Calculated properties

1. Ag15P4S16Cl3 (I-43d, #220), +3% biaxial strain in the (110) plane, other dimensions held: PBEsol (remark: without LO-TO splitting) highest zone-center phonon 509 cm⁻¹